Simulation summary

With HISS, we obtain for the (0 0 1) surface plane of CuHfSi₄Zr in No. 63 (5.5 Å thick film) a calculated band gap of 0.00 eV.